Simulation summary

PBEsol run on WSe2, sheet, on the lattice of WS2 finished: ionisation energy = 5.01 eV
r2SCAN run on TaIrO4 (Pmn2_1) finished: calculated electronic band gap = 0.00 eV
PBEsol run on Pb2TiSnO6 (P4mm) finished: formation energy per atom = -1.94 eV per atom
PBE run on Fe3SnGe (R3m), (0001)-plane biaxial strain: -1.5% finished: atomic volume = 14.7 Å^3/atom